{"compound": "AlCl3 adsorbed on Al/Ir-terminated IrAl(110) precovered with 9.8 F per nm²", "system": "1.02 nm² cell", "method": "rev-vdW-DF2", "remark": "the surface itself rearranges; the layer rearranges into a lower form than its reference; an adsorbed state may be short-lived; it may split as it lands; the layer has a lower arrangement that the search missed; the search may have missed a lower arrangement of the layer; may include a further rebuilding of the surface", "d(Cl_ads–Al_surf), shortest [Å]": 2.55, "d(Cl_ads–Ir_surf), shortest [Å]": 2.48, "longest Al–Cl bond in the adsorbed species [Å]": 2.39}